Computed values

Crystal  Space group  System  Method  Remark  Static dielectric constant κ  experiment
BaIn2Se4  I422, no. 97  -  PBEsol  -  12  -
RbNaAuAs  Ama2  -  r2SCAN+D4  -  18  -
Cd3Mg2SeTe4  I-4m2  at 1 GPa  PBEsol  doubtful  10  -
ordered Sr0.75Ba0.25S  P4/mmm, no. 123  -  PBEsol  -  13  -
Rb2AsCl5  I4mm  -  PBEsol  -  8  -
Rb2ZrF4Cl2  C2/m, no. 12  on the lattice of Rb2TiF4Cl2  r2SCAN  -  6  -
LaZrNO2  I212121  -  r2SCAN  -  48  -
Ge2AlGa3O8  P1  -  PBEsol  -  10  -
Li2YScS4  P2/m, no. 10  -  PBEsol  -  20  -
Cd2HfSnO6  R3, no. 146  +1.5% biaxial strain in the (0001) plane  PBEsol  -  24  -
ZnHfO3  R3c, no. 161  +1.5% uniaxial strain along [1-100], other dimensions held  r2SCAN  -  32  -
CuAgB2S2Se2  C2, no. 5  -  r2SCAN+D4  -  10  -
ZnAlSbTe  R3m, no. 160  +1% uniaxial strain along [1-100]  PBEsol  doubtful  13  -
Hf2ZrTiO8  Cmm2, no. 35  -  PBEsol  -  65  -
Ba2MgS2Br2  I4/mmm  +2% biaxial strain in the (100) plane  PBEsol  -  17  -
NaSrP  F-43m, no. 216  -  PBEsol  -  10  -
Li2ZnSiSe2S2  C2, no. 5  -  r2SCAN  -  7  -
ordered Sr0.25Ca0.75O  Pm-3m, no. 221  +3% biaxial strain in the (001) plane, other dimensions held  PBEsol+D3(BJ)  -  28  -
rhombohedral Al4C3  R-3m  +3.38% shear strain between [1-100] and [0001]  r2SCAN  -  16  -
chalcopyrite AgAlTe2  -  +1.6% uniaxial strain along [110]  r2SCAN  -  10  -
CaWO4  P2/c, no. 13  +1.6% biaxial strain in the (100) plane, other dimensions held  r2SCAN  -  14  unstrained CaWO4 (I41/a): static permittivity 10 (ceramic, microwave frequency, sintered 1150 C)
K4OBrI  I4mm, no. 107  -  PBEsol  doubtful  10  -
Ba2GeSe4  Ama2  -1.6% biaxial strain in the (001) plane  PBEsol  -  12  -
ordered CdS0.75Se0.25  Pmm2, no. 25  -  PBEsol  doubtful  10  -
beta-BeO  -  +4.5% uniaxial strain along [100], other dimensions held  LDA  -  7  unstrained BeO (P63mc): static permittivity 6.9
ordered Ba0.5Sr0.5Te  R-3m, no. 166  -  PBEsol  -  12  -
Rb2CdF4  I4/mmm  -  PBEsol  -  17  -
FrRbK2OBr2  I4mm, no. 107  -  PBEsol  doubtful  8  -
Cs3Rb3Au2Br4  C2/m, no. 12  -  PBEsol  -  6  -
LiLaTe2  R-3m, no. 166  -  r2SCAN  -  22  -
CaZrSi2O7  C2  -  PBEsol  -  12  -
LiCd2GaTe4  I-42m  at 1.5 GPa  PBEsol  -  11  -